Calculated properties

## B at the Σ3 (110) twist grain boundary in bcc Mo, interstitial, 2.37 solute atoms per nm²
r2SCAN meta-GGA results
shortest B-Mo distance: 2.07 Å
Bader charge of the B solute: -1.12 e
expansion normal to the boundary, relative to the clean one: 0.15 Å